Calculations on gaseous GaMe2(hmds)⁺ (doublet, cation of: (bis(trimethylsilyl)amido)dimethylgallium) with ωB97X-D3(BJ) yield a Ga-C distance (center to ligand) of 1.942 Å, a Ga-N distance of 1.958 Å, a C-Ga-C angle of 138 degrees, a smallest C-Ga-N angle of 110 degrees and a largest C-Ga-N angle of 111 degrees.
Calculations on the gas-phase protonolysis TS for Ga(CH₃)₂I + HI → Ga(CH₃)I₂ + CH₄ (singlet path) with ωB97X-D3(BJ) yield a Ga-C distance (breaking bond) of 2.08 Å, a Ga-C Mayer bond order (breaking bond) of 0.77, a H-I distance (breaking bond) of 1.80 Å, a H-I Mayer bond order (breaking bond) of 0.60, a Ga-I distance (forming bond) of 2.82 Å and a Ga-I Mayer bond order (forming bond) of 0.42.
Calculations on the entrance-channel complex of the protolysis Ga(CH₃)₃(g) + CH₃CH(CH₃)OH(g) → Ga(CH₃CH(CH₃)O)(CH₃)₂(g) + CH₄(g) (singlet) with ωB97X-D3(BJ) yield a Ga-C distance (bond that the reaction breaks) of 1.99 Å, a Ga-C Mayer bond order (bond that the reaction breaks) of 1.00, a H-O distance (bond that the reaction breaks) of 0.97 Å, a H-O Mayer bond order (bond that the reaction breaks) of 0.94, a Ga-O distance (bond that the reaction forms) of 2.20 Å and a Ga-O Mayer bond order (bond that the reaction forms) of 0.27.
With ωB97X-D3(BJ), we obtain for the precursor complex in the gas-phase ligand metathesis of GaH(CH₃)₂ with BH₃ giving GaH₂(CH₃) and BH₂CH₃ (singlet) a Ga-C distance (bond that the reaction breaks) of 1.95 Å, a Ga-C Mayer bond order (bond that the reaction breaks) of 1.09, a B-H distance (bond that the reaction breaks) of 1.28 Å, a B-H Mayer bond order (bond that the reaction breaks) of 0.54, a Ga-H distance (bond that the reaction forms) of 1.80 Å and a Ga-H Mayer bond order (bond that the reaction forms) of 0.40.